Simulation summary

Q: What does r2SCAN give for a Te-on-As substitution (TeAs) (6-fold site) in BaSrCdAs2 in Cmc2_1 (sublattice concentration 1/12)?
A: The lattice constant a is 4.592 Å, the lattice constant b is 17.85 Å, the lattice constant c is 7.610 Å, the mean distance from the doped site to its 6 nearest neighbours is 3.259 Å and the change in volume per atom is 1.763 %.